{"compound": "La4SiSeS2", "space_group": "P2/m", "method": "r2SCAN meta-GGA", "⟨d⟩ from the La site to its 6 NNs [Å]": 3.025}
{"compound": "La2In2Se5S", "space_group": "Cm", "method": "rVV10", "⟨d⟩ from the La site to its 6 NNs [Å]": 3.012}
{"compound": "LaIn2SbTe6", "space_group": "Pm", "method": "r²SCAN+rVV10", "⟨d⟩ from the La site to its 6 NNs [Å]": 3.199}
{"compound": "La4Ge2Br3Cl", "space_group": "Cm", "method": "r²SCAN+D3(BJ)", "⟨d⟩ from the La site to its 6 NNs [Å]": 3.062}
{"compound": "Ba2Ag5LaSe5S", "space_group": "Cm", "method": "r2SCAN meta-GGA", "⟨d⟩ from the La site to its 6 NNs [Å]": 2.995}
{"compound": "La2AlInO6", "space_group": "P21/c", "method": "r2SCAN meta-GGA", "⟨d⟩ from the La site to its 6 NNs [Å]": 2.526}
{"compound": "BaSrLa2Se6", "space_group": "Cm", "method": "r2SCAN meta-GGA", "⟨d⟩ from the La site to its 6 NNs [Å]": 2.996}
{"compound": "LaBiO4", "space_group": "C2/c", "method": "HSE06 hybrid DFT", "⟨d⟩ from the La site to its 6 NNs [Å]": 2.464}